- WMoS3Se, sheet, +2% uniaxial strain in its plane, at right angles to a shortest lattice vector, other dimensions held: mTASK hole effective mass (harmonic mean over directions) 1.837 m₀
- SrLu₂HfO₆ (R3̄), -2% biaxial strain in the (0001) plane: GGA-PBEsol hole effective mass (harmonic mean over directions) 2.989 m₀, strain-induced change in total energy 12.18 meV/atom, mean in-plane stress σ_∥ (positive = tensile) -6.501 GPa